Simulation summary

Compound  Symmetry  System  Functional  Result
ordered Al0.5In0.5  R-3m  -  PBEsol  density of states within about 0.2 eV of the Fermi level 0.449 states/eV per atom; mean Fermi velocity 13.43 10⁵ m/s; shear modulus (Hill average) 6.41 GPa; Young's modulus (Hill average) 18.52 GPa; Poisson's ratio (Hill average) 0.444; longitudinal speed of sound in a polycrystal 3.381 km/s
SrHfRu4Si4  C2/m  +0.8% (010) biaxial strain  PBEsol  lattice constant a 10.38 Å; lattice constant b 4.097 Å; lattice constant c 8.359 Å; density 7.979 g/cm³; mean distance to the nearest neighbour 2.480 Å; shortest distance from Hf to its first shell of neighbours 3.085 Å